1T-TiSe2, 3 GPa; optB88-vdW; density of states within about 0.2 eV of the Fermi energy 0.279 states/eV per atom; mean Fermi velocity ⟨vF⟩ 3.650 10⁵ m/s